First-principles data

formula & case & functional & remark & result \\
\hline
silicon-rich amorphous SiN:H network in which H makes up 13% of the atoms (Si$_{52}$N$_{56}$H$_{16}$ cell) & reaction Si-N + HF → Si-F + H-N of one molecule with one Si-N bond, for one typical Si–N bond of length 1.71 Å, Si bound to 1 H and 3 N, departing N bound to 3 Si, Si–N–Si angles of 115° and 118° to this bond & transition-state theory on r2SCAN+rVV10 & not checked against measurements; the glass is a bond-switching model; rough, as the saddle's unstable mode wasn't resolved; the attacked bond doesn't fully break; no tunnelling or back reaction & log10 of the prefactor in s⁻¹ (including the zero-point term, 25 °C) 12.0; log10 of the rate constant in s⁻¹ (once the molecule is beside the bond, 400 °C) 4.4; log10 of the rate per bond in s⁻¹ (in equilibrium with the gas at 1 bar, 400 °C) -2.6; log10 of the prefactor in s⁻¹ (including the zero-point term, 400 °C) 12.2; log10 of the rate constant in s⁻¹ (once the molecule is beside the bond, 900 °C) 7.8; log10 of the rate per bond in s⁻¹ (in equilibrium with the gas at 1 bar, 900 °C) 0.7 \\
H-free a-SiO_xC_y with 9 at.% C (cell composition Si$_{42}$C$_{10}$O$_{64}$) & reaction Si-O + HCl → Si-Cl + H-O of one molecule with one Si-O bond, a single typical 1.63 Å bond between the attacked Si (bound to 4 O) and the leaving O (bound to 2 Si, bond angle 134°) & transition-state theory on r2SCAN+rVV10 & not checked against measurements; the glass is a bond-switching model; rough, as the saddle's unstable mode wasn't resolved; the attacked bond doesn't fully break; no tunnelling or back reaction & log10 of the prefactor in s⁻¹ (including the zero-point term, 25 °C) 11.8; log10 of the rate constant in s⁻¹ (once the molecule is beside the bond, 400 °C) 7.0; log10 of the rate per bond in s⁻¹ (in equilibrium with the gas at 1 bar, 400 °C) -8.4; log10 of the prefactor in s⁻¹ (including the zero-point term, 400 °C) 12.3; log10 of the rate constant in s⁻¹ (once the molecule is beside the bond, 900 °C) 9.4; log10 of the rate per bond in s⁻¹ (in equilibrium with the gas at 1 bar, 900 °C) -2.7 \\
hydrogenated amorphous silicon nitride (SiN:H) with 20% H (modelled as Si44N62H26) & reaction Si-H + CH3OH → Si-OCH3 + H2 of one molecule with one Si-H bond, at one 1.48 Å bond picked for a low transition state, with the attacked Si bonded to 1 H and 3 N, and the leaving H to 1 Si & transition-state theory on r2SCAN+rVV10 & not checked against measurements; the glass is a bond-switching model; no tunnelling or back reaction & log10 of the prefactor in s⁻¹ (including the zero-point term, 900 °C) 12.0 \\
borosilicate glass with four B to 15 Si (modelled as Si30B8O72) & reaction B-O + H2O → B-OH + H-O of one molecule with one B-O bond, at one 1.37 Å bond picked for a low product, with the attacked B bonded to 3 O, and the leaving O to 2 B at an angle of 130° to the bond & transition-state theory on r2SCAN+rVV10 & not checked against measurements; the glass is a bond-switching model; no tunnelling or back reaction & log10 of the prefactor in s⁻¹ (including the zero-point term, 900 °C) 13.3 \\
borophosphosilicate glass with three B and two P to 14 Si (modelled as Si28B6P4O75) & reaction Si-O + H2 → Si-H + H-O of one molecule with one Si-O bond, at one 1.62 Å bond picked as typical, with the attacked Si bonded to 4 O, and the leaving O to 2 Si at an angle of 143° to the bond & transition-state theory on r2SCAN+rVV10 & not checked against measurements; the glass is a bond-switching model; a higher saddle may lie on the way; no tunnelling or back reaction & log10 of the prefactor in s⁻¹ (including the zero-point term, 25 °C) 11.4; log10 of the rate constant in s⁻¹ (once the molecule is beside the bond, 400 °C) -8.8; log10 of the rate per bond in s⁻¹ (in equilibrium with the gas at 1 bar, 400 °C) -14.4; log10 of the prefactor in s⁻¹ (including the zero-point term, 400 °C) 11.4; log10 of the rate constant in s⁻¹ (once the molecule is beside the bond, 900 °C) -0.3; log10 of the rate per bond in s⁻¹ (in equilibrium with the gas at 1 bar, 900 °C) -5.5 \\
hydrogenated amorphous SiC with 42 atomic percent hydrogen (simulated as Si$_{40}$C$_{44}$H$_{60}$) & reaction Si-CH3 + H2 → Si-H + CH4 of one molecule with one Si-CH3 bond, at a representative 1.86 Å Si–C bond, with the attacked Si coordinated by 4 C, and the leaving C by 3 H and 1 Si at 107°, 113° and 114° to that bond & transition-state theory on r2SCAN+rVV10 & not checked against measurements; the glass is a bond-switching model; other bonds change too; no tunnelling or back reaction & log10 of the prefactor in s⁻¹ (including the zero-point term, 25 °C) 11.5; log10 of the rate constant in s⁻¹ (once the molecule is beside the bond, 400 °C) -10.5; log10 of the rate per bond in s⁻¹ (in equilibrium with the gas at 1 bar, 400 °C) -15.5; log10 of the prefactor in s⁻¹ (including the zero-point term, 400 °C) 11.4; log10 of the rate constant in s⁻¹ (once the molecule is beside the bond, 900 °C) -1.3; log10 of the rate per bond in s⁻¹ (in equilibrium with the gas at 1 bar, 900 °C) -6.1 \\
SiO$_{2}$ (amorphous, low density) & reaction Si-O + HF → Si-F + H-O of one molecule with one Si-O bond, a single typical 1.62 Å bond between the attacked Si (bound to 4 O) and the leaving O (bound to 2 Si, bond angle 125°) & transition-state theory on r2SCAN+rVV10 & not checked against measurements; the glass is a bond-switching model; the attacked bond doesn't fully break; no tunnelling or back reaction & log10 of the prefactor in s⁻¹ (including the zero-point term, 25 °C) 13.9; log10 of the rate constant in s⁻¹ (once the molecule is beside the bond, 400 °C) 5.2; log10 of the rate per bond in s⁻¹ (in equilibrium with the gas at 1 bar, 400 °C) -1.4; log10 of the prefactor in s⁻¹ (including the zero-point term, 400 °C) 13.2; log10 of the rate constant in s⁻¹ (once the molecule is beside the bond, 900 °C) 8.4; log10 of the rate per bond in s⁻¹ (in equilibrium with the gas at 1 bar, 900 °C) 1.6 \\
amorphous Ta2O5 & reaction Ta-O + H2 → Ta-H + H-O of one molecule with one Ta-O bond, at one 1.98 Å bond picked for a low transition state and for a low product, with the attacked Ta bonded to 5 O, and the leaving O to 2 Ta at an angle of 105° to the bond & transition-state theory on r2SCAN+rVV10 & not checked against measurements; a learned potential made the glass; other bonds change too; reducing the cations instead may be far more favourable; the attacked bond doesn't fully break; no tunnelling or back reaction & log10 of the prefactor in s⁻¹ (including the zero-point term, 25 °C) 13.4; log10 of the prefactor in s⁻¹ (including the zero-point term, 400 °C) 12.7; log10 of the prefactor in s⁻¹ (including the zero-point term, 900 °C) 12.4 \\
Si$_{40}$O$_{40}$N$_{18}$C$_{10}$H$_{14}$ model of amorphous SiOCN with 11 at.% hydrogen & reaction Si-N + NH3 → Si-NH2 + H-N of one molecule with one Si-N bond, for one typical Si–N bond of length 1.77 Å, Si bound to 1 O and 3 N, departing N bound to 3 Si, Si–N–Si angles of 119° and 122° to this bond & transition-state theory on r2SCAN+rVV10 & not checked against measurements; the glass is a bond-switching model; the highest of 2 saddles; no tunnelling or back reaction & log10 of the prefactor in s⁻¹ (including the zero-point term, 25 °C) 12.9; log10 of the rate constant in s⁻¹ (once the molecule is beside the bond, 400 °C) -11.2; log10 of the rate per bond in s⁻¹ (in equilibrium with the gas at 1 bar, 400 °C) -15.0; log10 of the prefactor in s⁻¹ (including the zero-point term, 400 °C) 12.0; log10 of the rate constant in s⁻¹ (once the molecule is beside the bond, 900 °C) -1.6; log10 of the rate per bond in s⁻¹ (in equilibrium with the gas at 1 bar, 900 °C) -6.6 \\
HfSiO$_{4}$ glass & reaction Si-O + H2O → Si-OH + H-O of one molecule with one Si-O bond, one scissile bond (1.59 Å, chosen for a low TS), attacked Si center bound to 4 O, leaving-group O to 1 Si and 1 Hf at 117° to the scissile bond & transition-state theory on r2SCAN+rVV10 & not checked against measurements; a learned potential made the glass; other bonds change too; includes the molecule's move from another atom, where it may react more easily; the attacked bond doesn't fully break; no tunnelling or back reaction & log10 of the prefactor in s⁻¹ (including the zero-point term, 25 °C) 13.0; log10 of the prefactor in s⁻¹ (including the zero-point term, 400 °C) 12.9; log10 of the prefactor in s⁻¹ (including the zero-point term, 900 °C) 13.0 \\
amorphous SiO2 with one OH group to six Si (modelled as Si36O75H6) & reaction Si-O + NH3 → Si-NH2 + H-O of one molecule with one Si-O bond, at one 1.61 Å bond picked as typical, with the attacked Si bonded to 4 O, and the leaving O to 2 Si at an angle of 156° to the bond & transition-state theory on r2SCAN+rVV10 & not checked against measurements; the glass is a bond-switching model; no tunnelling or back reaction & log10 of the prefactor in s⁻¹ (including the zero-point term, 900 °C) 11.6 \\
amorphous Si2N2O & reaction Si-N + HBr → Si-Br + H-N of one molecule with one Si-N bond, at one 1.87 Å bond picked for a low product, with the attacked Si bonded to 1 O and 3 N, and the leaving N to 3 Si at angles of 89° and 153° to the bond & transition-state theory on r2SCAN+rVV10 & not checked against measurements; a learned potential made the glass; no tunnelling or back reaction & log10 of the prefactor in s⁻¹ (including the zero-point term, 25 °C) 13.9; log10 of the rate constant in s⁻¹ (once the molecule is beside the bond, 400 °C) 3.5; log10 of the rate per bond in s⁻¹ (in equilibrium with the gas at 1 bar, 400 °C) -8.0; log10 of the prefactor in s⁻¹ (including the zero-point term, 400 °C) 13.3; log10 of the rate constant in s⁻¹ (once the molecule is beside the bond, 900 °C) 7.5; log10 of the rate per bond in s⁻¹ (in equilibrium with the gas at 1 bar, 900 °C) -2.3 \\
Si$_{28}$B$_{24}$N$_{54}$C$_{8}$H$_{10}$ model of amorphous SiBCN with 8 at.% hydrogen & reaction Si-C + H2 → Si-H + H-C of one molecule with one Si-C bond, at one 1.77 Å bond picked for a low transition state and for a low product, with the attacked Si bonded to 2 N and 1 C, and the leaving C to 1 B and 2 Si at angles of 110° and 117° to the bond & transition-state theory on r2SCAN+rVV10 & not checked against measurements; the glass is a bond-switching model; other bonds change too; the attacked bond doesn't fully break; no tunnelling or back reaction & log10 of the prefactor in s⁻¹ (including the zero-point term, 25 °C) 10.2; log10 of the prefactor in s⁻¹ (including the zero-point term, 400 °C) 10.1; log10 of the prefactor in s⁻¹ (including the zero-point term, 900 °C) 9.9 \\
organosilica glass (SiCOH) with Si:CH3 = 3:2 (model composition Si$_{27}$C$_{18}$O$_{45}$H$_{54}$) & reaction Si-O + HF → Si-F + H-O of one molecule with one Si-O bond, one site selected for low final-state energy, d(Si–O) = 1.64 Å, ∠Si–O–Si = 134°, attacked Si with 3 O and 1 C neighbors, leaving O with 2 Si & transition-state theory on r2SCAN+rVV10 & not checked against measurements; the glass is a bond-switching model; no tunnelling or back reaction & log10 of the prefactor in s⁻¹ (including the zero-point term, 900 °C) 12.2 \\
fluorosilicate glass (SiOF) with 7% F (modelled as Si36F8O68) & reaction Si-F + NH3 → Si-NH2 + HF of one molecule with one Si-F bond, at one 1.58 Å bond picked for a low product, with the attacked Si bonded to 1 F and 3 O, and the leaving F to 1 Si & transition-state theory on r2SCAN+rVV10 & not checked against measurements; the glass is a bond-switching model; no tunnelling or back reaction & log10 of the prefactor in s⁻¹ (including the zero-point term, 25 °C) 14.2; log10 of the rate constant in s⁻¹ (once the molecule is beside the bond, 400 °C) 6.4; log10 of the rate per bond in s⁻¹ (in equilibrium with the gas at 1 bar, 400 °C) -0.3; log10 of the prefactor in s⁻¹ (including the zero-point term, 400 °C) 13.6; log10 of the rate constant in s⁻¹ (once the molecule is beside the bond, 900 °C) 9.2; log10 of the rate per bond in s⁻¹ (in equilibrium with the gas at 1 bar, 900 °C) 2.0 \\
a-Si:H with C_H = 10 at.% (simulation cell: H$_{12}$Si$_{108}$) & reaction Si-H + HF → Si-F + H2 of one molecule with one Si-H bond, one typical site, bond length 1.5 Å, first shell of attacked Si: H 1.50 Å, Si 2.35 Å, Si 2.36 Å, Si 2.36 Å, first shell of leaving H: 1 Si & transition-state theory on r2SCAN+rVV10 & not checked against measurements; a learned potential made the glass; no tunnelling or back reaction & log10 of the prefactor in s⁻¹ (including the zero-point term, 25 °C) 13.2; log10 of the rate constant in s⁻¹ (once the molecule is beside the bond, 400 °C) 0.8; log10 of the prefactor in s⁻¹ (including the zero-point term, 400 °C) 12.6; log10 of the rate constant in s⁻¹ (once the molecule is beside the bond, 900 °C) 5.6; log10 of the prefactor in s⁻¹ (including the zero-point term, 900 °C) 12.4 \\
hydrogenated amorphous SiCN with 39 atomic percent hydrogen (simulated as Si$_{36}$N$_{22}$C$_{28}$H$_{54}$) & reaction Si-CH3 + H2S → Si-SH + CH4 of one molecule with one Si-CH3 bond, attack at the Si of one SiN2C2 unit, 1.87 Å bond picked for low final-state energy, leaving C attached to 3 H and 1 Si at 109°, 110° and 114° to this bond & transition-state theory on r2SCAN+rVV10 & not checked against measurements; the glass is a bond-switching model; other bonds change too; no tunnelling or back reaction & log10 of the prefactor in s⁻¹ (including the zero-point term, 900 °C) 13.5 \\
Si$_{32}$C$_{16}$O$_{48}$H$_{32}$ supercell representing OSG (SiCOH) with one CH$_{2}$ bridge per three oxygen bridges & reaction Si-O + HF → Si-F + H-O of one molecule with one Si-O bond, one bond chosen for product stability, 1.62 Å long, coordination 4 O at the attacked Si and 2 Si at the leaving O, angle at that O 162° & transition-state theory on r2SCAN+rVV10 & not checked against measurements; the glass is a bond-switching model; no tunnelling or back reaction & log10 of the prefactor in s⁻¹ (including the zero-point term, 25 °C) 13.3; log10 of the rate constant in s⁻¹ (once the molecule is beside the bond, 400 °C) 4.9; log10 of the rate per bond in s⁻¹ (in equilibrium with the gas at 1 bar, 400 °C) 0.8; log10 of the prefactor in s⁻¹ (including the zero-point term, 400 °C) 12.6; log10 of the rate constant in s⁻¹ (once the molecule is beside the bond, 900 °C) 7.9; log10 of the rate per bond in s⁻¹ (in equilibrium with the gas at 1 bar, 900 °C) 2.8 \\
AlN glass & reaction Al-N + H2O → Al-OH + H-N of one molecule with one Al-N bond, for one 2.04 Å bond chosen for a low-energy transition state, attacked Al bonded to 4 N, leaving N bonded to 4 Al at 87°, 114° and 116° to that bond & transition-state theory on r2SCAN+rVV10 & not checked against measurements; a learned potential made the glass; no tunnelling or back reaction & log10 of the prefactor in s⁻¹ (including the zero-point term, 25 °C) 13.2; log10 of the prefactor in s⁻¹ (including the zero-point term, 400 °C) 13.2; log10 of the prefactor in s⁻¹ (including the zero-point term, 900 °C) 13.2 \\
amorphous SiOₓ with x = 1.75 (modelled as Si40O70) & reaction Si-Si + HF → Si-F + H-Si of one molecule with one Si-Si bond, at one 2.35 Å bond picked for a low product, with the attacked Si bonded to 3 O and 1 Si, and the leaving Si to 3 O and 1 Si at angles of 106°, 111° and 113° to the bond & transition-state theory on r2SCAN+rVV10 & not checked against measurements; the glass is a bond-switching model; other bonds change too; no tunnelling or back reaction & log10 of the prefactor in s⁻¹ (including the zero-point term, 900 °C) 12.4 \\
ZrO$_{2}$ glass & reaction Zr-O + H2 → Zr-H + H-O of one molecule with one Zr-O bond, one site chosen for a low-lying TS, d(Zr–O) = 2.01 Å, ∠Zr–O–Zr = 150°, 7 O on the attacked Zr, 2 Zr on the leaving O & transition-state theory on r2SCAN+rVV10 & not checked against measurements; a learned potential made the glass; other bonds change too; the attacked bond doesn't fully break; no tunnelling or back reaction & log10 of the prefactor in s⁻¹ (including the zero-point term, 25 °C) 12.6; log10 of the prefactor in s⁻¹ (including the zero-point term, 400 °C) 12.3; log10 of the prefactor in s⁻¹ (including the zero-point term, 900 °C) 12.0 \\
Si$_{3}$N$_{4}$ glass & reaction Si-N + NH3 → Si-NH2 + H-N of one molecule with one Si-N bond, one 1.65 Å bond screened for low saddle-point and product energies, nearest neighbours 4 N for the attacked Si and 3 Si for the leaving N, whose remaining bonds lie 118° and 132° from this one & transition-state theory on r2SCAN+rVV10 & not checked against measurements; a learned potential made the glass; the attacked bond doesn't fully break; no tunnelling or back reaction & log10 of the prefactor in s⁻¹ (including the zero-point term, 25 °C) 14.9; log10 of the rate constant in s⁻¹ (once the molecule is beside the bond, 400 °C) 4.0; log10 of the rate per bond in s⁻¹ (in equilibrium with the gas at 1 bar, 400 °C) 0.2; log10 of the prefactor in s⁻¹ (including the zero-point term, 400 °C) 13.9; log10 of the rate constant in s⁻¹ (once the molecule is beside the bond, 900 °C) 8.0; log10 of the rate per bond in s⁻¹ (in equilibrium with the gas at 1 bar, 900 °C) 2.1 \\
hydrogenated amorphous SiCN with 21 atomic percent hydrogen (simulated as Si$_{46}$N$_{32}$C$_{26}$H$_{28}$) & reaction Si-C + HF → Si-F + H-C of one molecule with one Si-C bond, for one representative 1.91 Å Si–C bond, attacked Si coordinated by 2 N and 2 C, leaving C by 1 H and 3 Si, at 97°, 112° and 127° to the breaking bond & transition-state theory on r2SCAN+rVV10 & not checked against measurements; the glass is a bond-switching model; no tunnelling or back reaction & log10 of the prefactor in s⁻¹ (including the zero-point term, 25 °C) 13.6; log10 of the prefactor in s⁻¹ (including the zero-point term, 400 °C) 13.0; log10 of the prefactor in s⁻¹ (including the zero-point term, 900 °C) 12.8 \\
Si$_{22}$C$_{22}$O$_{33}$H$_{66}$ supercell representing low-k OSG (SiCOH) with one terminal methyl per Si & reaction Si-O + HF → Si-F + H-O of one molecule with one Si-O bond, for one representative 1.63 Å Si–O bond, attacked Si coordinated by 3 O and 1 C, leaving O by 2 Si, Si–O–Si angle 148° & transition-state theory on r2SCAN+rVV10 & not checked against measurements; the glass is a bond-switching model; a higher saddle may lie on the way; no tunnelling or back reaction & log10 of the prefactor in s⁻¹ (including the zero-point term, 25 °C) 12.9; log10 of the rate constant in s⁻¹ (once the molecule is beside the bond, 400 °C) 2.8; log10 of the rate per bond in s⁻¹ (in equilibrium with the gas at 1 bar, 400 °C) -1.3; log10 of the prefactor in s⁻¹ (including the zero-point term, 400 °C) 12.4; log10 of the rate constant in s⁻¹ (once the molecule is beside the bond, 900 °C) 6.8; log10 of the rate per bond in s⁻¹ (in equilibrium with the gas at 1 bar, 900 °C) 1.6 \\
methylated silica glass (SiCOH) with three Si atoms per methyl group (simulation cell Si$_{30}$C$_{10}$O$_{55}$H$_{30}$) & reaction Si-CH3 + NH3 → Si-NH2 + CH4 of one molecule with one Si-CH3 bond, for one representative 1.83 Å Si–C bond, attacked Si coordinated by 3 O and 1 C, leaving C by 3 H and 1 Si, at 110°, 111° and 111° to the breaking bond & transition-state theory on r2SCAN+rVV10 & not checked against measurements; the glass is a bond-switching model; no tunnelling or back reaction & log10 of the prefactor in s⁻¹ (including the zero-point term, 900 °C) 11.1 \\
P2O5-SiO2 glass with an atomic ratio Si:P of 8:1 (model composition Si$_{32}$P$_{4}$O$_{74}$) & reaction Si-O + HBr → Si-Br + H-O of one molecule with one Si-O bond, a single typical 1.61 Å bond between the attacked Si (bound to 4 O) and the leaving O (bound to 2 Si, bond angle 162°) & transition-state theory on r2SCAN+rVV10 & not checked against measurements; the glass is a bond-switching model; the attacked bond doesn't fully break; no tunnelling or back reaction & log10 of the prefactor in s⁻¹ (including the zero-point term, 900 °C) 12.0 \\
trigonally bonded (sp²) a-BN & reaction B-N + NH3 → B-NH2 + H-N of one molecule with one B-N bond, one representative bond, d(B–N) = 1.5 Å, forming ∠B–N–B = 114° and 115°, attacked B bound to 3 N, leaving N to 3 B & transition-state theory on r2SCAN+rVV10 & not checked against measurements; the glass is a bond-switching model; other bonds change too; the highest of 2 saddles; includes the molecule's move from another atom, where it may react more easily; no tunnelling or back reaction & log10 of the prefactor in s⁻¹ (including the zero-point term, 25 °C) 14.8; log10 of the rate constant in s⁻¹ (once the molecule is beside the bond, 400 °C) 0.6; log10 of the prefactor in s⁻¹ (including the zero-point term, 400 °C) 13.8; log10 of the rate constant in s⁻¹ (once the molecule is beside the bond, 900 °C) 6.0; log10 of the prefactor in s⁻¹ (including the zero-point term, 900 °C) 13.6 \\
Zr$_{2}$Al$_{2}$O$_{7}$ glass & reaction Al-O + NH3 → Al-NH2 + H-O of one molecule with one Al-O bond, for cleavage of an individual 1.85 Å Al–O bond chosen for a low-lying transition state, target Al bearing 5 O, departing O shared by 1 Al and 3 Zr at 91°, 101° and 110° to that bond & transition-state theory on r2SCAN+rVV10 & not checked against measurements; a learned potential made the glass; other bonds change too; the attacked bond doesn't fully break; no tunnelling or back reaction & log10 of the prefactor in s⁻¹ (including the zero-point term, 25 °C) 15.2; log10 of the prefactor in s⁻¹ (including the zero-point term, 400 °C) 14.1; log10 of the prefactor in s⁻¹ (including the zero-point term, 900 °C) 13.7 \\
amorphous Si4O5N2 & reaction Si-O + H2O → Si-OH + H-O of one molecule with one Si-O bond, at one 1.62 Å bond picked as typical, with the attacked Si bonded to 3 O and 1 N, and the leaving O to 2 Si at an angle of 124° to the bond & transition-state theory on r2SCAN+rVV10 & not checked against measurements; a learned potential made the glass; rough, as the saddle's unstable mode wasn't resolved; the attacked bond doesn't fully break; a higher saddle may lie on the way; no tunnelling or back reaction & log10 of the prefactor in s⁻¹ (including the zero-point term, 25 °C) 12.4; log10 of the rate constant in s⁻¹ (once the molecule is beside the bond, 400 °C) -2.0; log10 of the rate per bond in s⁻¹ (in equilibrium with the gas at 1 bar, 400 °C) -5.7; log10 of the prefactor in s⁻¹ (including the zero-point term, 400 °C) 11.9; log10 of the rate constant in s⁻¹ (once the molecule is beside the bond, 900 °C) 3.8; log10 of the rate per bond in s⁻¹ (in equilibrium with the gas at 1 bar, 900 °C) -1.2 \\